Calculated properties

formula & symmetry & case & method & shortest O-Nb interatomic distance [Å] & shortest O-C interatomic distance [Å] & off-center displacement of O from the vacancy at the nearest ideal C site [Å] \\
\hline
CNb & Fm3̄m & O interstitial, lowest-energy site, O kicks out C and occupies its site, O coordinated by 6 Nb and 1 C, host C displaced off-lattice & r2SCAN & 2.23 & 2.54 & 0.29 \\